According to PBE, tetragonal Mg3ZnO4 (P4/mmm) has a computed minimum direct band gap of 3.291 eV.
At the PBE0 level, monoclinic Ta3NbO10 (Pm) shows a computed minimum direct band gap of 4.789 eV.
At the rev-vdW-DF2 level, Sn2OS (P-4m2) (remark: doubtful: the gap is so narrow that the bands may be crossed or inverted) shows a computed minimum direct band gap of 0.408 eV.
At the r²SCAN level, trigonal ZrSSe (P3m1) (on the lattice of SnSSe) shows a computed minimum direct band gap of 1.470 eV.